Crystal	Space group	System	Functional	Remark	Result
an extra Ir atom in hydrogenated amorphous silicon carbonitride (SiCN:H) with 21% H	-	charge +1, mean over cells' lowest sites	r2SCAN	the glass is a bond-switching model; the guest binds to a flaw of the glass in some cells	Bader charge of Ir -1.12 e; total magnetization 0.0 μ_B
AlSc	Pm-3m	substitutional Ir on the Sc site	r2SCAN	-	Bader charge on Ir -3.96 e; Ir magnetic moment 0 μ_B; relaxation volume ΔV_rel -7.9 Å3; minimum Ir-Al distance 2.61 Å; minimum Ir-Sc distance 3.39 Å